DFT results

triclinic Ca$_3$GaNi$_5$ (P$\bar{1}$) | DFT (r2SCAN) | crystal density: 5.69 g/cm3 | energy relative to the most stable decomposition products: 14 meV/atom | crystal binding energy relative to isolated atoms: 3.82 eV atom⁻¹ | D(E$_F$): 0.40 per eV per atom